Q: What does ωB97M-V/SMD//B3LYP-D4 give for the transition state in the aqueous oxidation of the Si-B bond of SiH2(OH)-BH3⁻ (a cluster model of boron-doped silicon) by peracetic acid (3 further explicit waters, etchant at 1 mol/L, one-step oxidation; at this point: Si-O forms, B-O forms, Si-B breaks and O-O breaks)?
A: The Wiberg bond index of the Si–B bond to the leaving group is 0.87, the IAO partial charge of the central Si is 0.98 e, the intrinsic atomic orbital (IAO) charge of the departing boron is -0.70 e and the Wiberg bond index (WBI) for the incipient Si–O bond is 0.18.

Task: estimate the ωB97M-V/SMD//B3LYP-D4 result for the second transition state in the aqueous cleavage of the Si-B bond of Si(OH)3-BH3⁻ (a cluster model of boron-doped silicon) by HF (3 further explicit waters, etchant at 1 mol/L, direct path with no adduct; at this point: Si-F forms and Si-B breaks).
Answer: Wiberg bond index of the Si–B bond to the leaving group 0.18, IAO partial charge of the central Si 1.88 e, intrinsic atomic orbital (IAO) charge of the departing boron -0.29 e and Wiberg bond index (WBI) for the incipient Si–F bond 0.14

Q: What does ωB97M-V/SMD//B3LYP-D4 give for the transition state in the aqueous oxidation of the Si-B bond of SiH2(OH)-BH3⁻ (a cluster model of boron-doped silicon) by H2O2 (3 further explicit waters, etchant at 1 mol/L, one-step oxidation; at this point: Si-O forms, B-O forms, Si-B breaks, O-O breaks and H transfer) (remark: probably too high, as this functional overestimates saddles with a long O-O bond)?
A: The Wiberg bond index of the Si–B bond to the leaving group is 0.80, the IAO partial charge of the central Si is 1.00 e, the intrinsic atomic orbital (IAO) charge of the departing boron is -0.63 e and the Wiberg bond index (WBI) for the incipient Si–O bond is 0.24.